First-principles data

r2SCAN on HSE06 geometries predicts that the (V_P + V_Ga) complex in zinc-blende gallium monophosphide [#216] (charge +1, spin 1/2, about Cs symmetry, nucleus: P with 3 Ga at 2.31 to 2.34 Å, 3.6 Å from the atom with the most spin, mean of 2 alike) has a net spin on the atom (in its Voronoi cell) of 0.064 electrons.
LAK on r2SCAN geometries predicts that an O atom (bonded to 2 In and 2 Zn; 3.59 Å from the defect) (the higher in coupling of 2 such) at interstitial H (charge +1; as a hydroxyl; nearest metals Zn at 2.6 Å, In at 2.8 Å, Zn at 2.8 Å, In at 2.9 Å and Ga at 3.0 Å) in amorphous InGaZnO_x (In/Ga/Zn molar ratio 5/1/3) (remark: such values missed their lab check; a learned potential made the glass; includes a lasting rearrangement of the glass; the sign means little, as η is near 1) has a quadrupole coupling C_Q of ¹⁷O of 2.48 MHz.
RPBE predicts that diffusion of the Si self-interstitial along the coincidence interface of tetragonal WSi2(110) with Ta-terminated WC-type TaN(0001) (4:9 lattice match, 0.2° rotation, strains of 3.1% and 2.3% in TaN) (remark: the same calculation in r2SCAN missed its lab check; an idealized interface) has a segregation energy from the same defect in bulk WSi2 (negative if bound) of -3.12 eV.
DFT (PBEsol) predicts that interstitial As in zinc-blende BP [F-43m] (charge -1) (remark: from a small supercell, whose images affect the defect strongly) has an on-site force constant of As (softest direction) of 8.4 eV/Å², an on-site force constant of As (intermediate direction) of 23.6 eV/Å² and an on-site force constant of As (stiffest direction) of 33.4 eV/Å².